Computed values

BEEF-vdW predicts that GaInZnTe4 [I-4, No. 82] (remark: without LO-TO splitting) has a highest Γ-point phonon frequency of 198 1/cm.